First-principles data

Gd2AlSbO7 (space group Imma, orthorhombic); r2SCAN; bulk elastic modulus 193 GPa